Simulation summary

With HSE06@PBE, we obtain for Hf<sub>3</sub>S<sub>4</sub>Se<sub>2</sub> (No. 12) a computed smallest direct gap of 1.694 eV.
Calculations on a slab cut parallel to the (0001) plane of Al<sub>2</sub>O<sub>3</sub> (approximately 13 Å thick, with Sc on the outermost Al sites) with PBEsol yield a computed smallest direct gap of 1.950 eV.